| crystal | case | method | remark | result |
|---|---|---|---|---|
| α-cristobalite SiO2(101) with 4.9 Q3 silanols (single Si-OH) per nm² | reaction O-WF5* + GeH4 → O-WHF4* + GeH3F (ligand swap with a co-reactant; following O-H* + WF6 → O-WF5* + HF; the grafted W is bonded to one O of the surface), lateral cell area of 1.63 nm² | HSE06-D3(BJ)//r²SCAN+rVV10 | not checked against measurements | transition-state energy relative to the adsorbed state 1.39 eV; ETS relative to separated reactants 1.07 eV; barrier for the back reaction of the adsorbed products 0.58 eV; overall activation energy, largest rise from any state to a later one, with desorption included 1.50 eV |
| Si(100)-(2×1), with one NH2 and one H on each dimer, and every NH2 on the same side of the row | reaction N-H* + SiH(NMe2)3 → N-SiH(NMe2)2* + HNMe2 (first ligand exchange), 1.18 nm² cell | rev-vdW-DF2//r²SCAN+rVV10 | r2SCAN+rVV10 missed its lab check on barriers | transition-state energy above the adsorbed reactants 1.14 eV; TS energy relative to isolated reactants 0.54 eV; transition-state energy relative to the adsorbed products 1.26 eV; overall activation energy (maximum energy increase from any state to any later state, including desorption) 1.14 eV |